| Compound | Symmetry | Case | Theory | Remark | Result |
|---|---|---|---|---|---|
| Cd8Mg3PbTe12 | P1, No. 1 | - | HSEsol | - | cell volume per atom 34.7 Å^3/atom |
| stannite InZn2CuS4 | - | - | r2SCAN | - | crystal density 4.46 g/cm³; E_compound − E_competing phases 5 meV/atom; atomisation energy per atom 3.43 eV/atom |
| HfTiInN | P-3m1 | (10-11) surface | r2SCAN | - | WF 3.92 eV |
| PtIr2 | P-3m1, No. 164 | - | r2SCAN | - | cell volume per atom 14.6 Å^3/atom |
| PdLi2 | P6/mmm, No. 191 | (10-10) face | BEEF-vdW, on RPBE's structures | - | energy of adsorption Ead of hydrogen at the BEEF-vdW level -0.14 eV |
| Mn2Ga2Sn | C2/m | (201) surface | r2SCAN | - | WF 4.17 eV |
| spinel Rh2CdO4 | - | - | r2SCAN | - | cell volume per atom 12.2 Å^3/atom |
| CdCaSe2 | P-4m2, No. 115 | - | r²SCAN+rVV10 | - | self-trapped hole level depth 0.55 eV; energy gain upon hole self-trapping 0.12 eV |
| ordered Ga0.5Al0.5Sb0.5As0.5 | R3m, No. 160 | - | r²SCAN+rVV10 | - | bulk elastic modulus 63 GPa |
| Y3Ni2GaAl8 | Immm | no spin | r2SCAN | - | cell volume per atom 18.0 Å^3/atom |
| Ta15Li16PO48 | Cm, No. 8 | (010) face | r2SCAN | perhaps lowered by a distortion | surface energy 0.60 J/m2 |
| ZnAu2Hf | Fm-3m, No. 225 | - | r2SCAN | - | enthalpy of formation -0.46 eV/atom |